Simulation summary

r2SCAN run on LiNdSe2 in #166 finished: optical dielectric constant calculated with r2SCAN = 6.37
r2SCANh run on Bi7O48PdPtSc7Sr16 in #2 finished: average volume per atom = 13.5 Å³/atom
r2SCAN run on B6N4TeZr8 in #187, rich: N finished: E_surf for the lowest-energy termination of the most easily formed face in the N-rich limit = 0.30 J/m^2, WF of the most easily formed facet in its most stable termination at the nitrogen-rich chemical potential limit = 4.48 eV
r2SCAN+U run on C6K2Ni2O15 in #167 finished: G = 12 GPa, Young's modulus E = 32 GPa
r2SCAN+rVV10 run on Cs2Ag2SnTe2S2 in C2/c finished: magnetic moment per atom = 0.00 μB/atom
r2SCAN run on Al3Co9Ti4 in #221 finished: maximum on-site magnetic moment = 2.26 Bohr magnetons, magnetization = 0.58 T, absolute spin polarisation at the Fermi level = 67 %, energetic preference for ferromagnetism over the lowest-lying alternative ordering = 15 meV per magnetic atom
r2SCAN run on Ca8O16PbSn3 in #10, (011)-oriented surface, on: anion finished: adsorption energy of atomic hydrogen on a surface anion = -0.91 eV
r2SCAN run on Pt10Sc9 in #83 finished: formation energy from the elements = -1.22 eV per atom
r2SCAN run on C5Hg6Zr6 in #164 finished: average volume per atom = 17.4 Å³/atom
HSE06 run on Bi2Po3 in #12 finished: calculated Eg^dir = 0.52 eV
r2SCAN+U, with faces that a learned potential relaxed and DFT didn't run on Cu7NiO8 in #123, face: (0 0 1) finished: E_form of a 5 nm particle from MLFF-relaxed slabs not re-relaxed in DFT = -0.699 eV per atom
r2SCAN+rVV10 run on In3Se in #166 finished: formation energy from the elements = -0.28 eV per atom
r2SCAN run on Bi2Mo3O12 in #32, (100)-oriented surface finished: specific surface energy = 0.36 J/m^2
PBEsol run on ThTaC2 in Pnma finished: magnetic moment per atom = 0.00 μB/atom
r2SCAN run on CuSi2Ti2Zn in #31, (120)-oriented surface finished: workfunction = 4.55 eV
r2SCAN+U run on AlO16Sr8V3 in #12 (remark: the magnetic order is undecided) finished: magnetic moment per atom = 0.07 μB/atom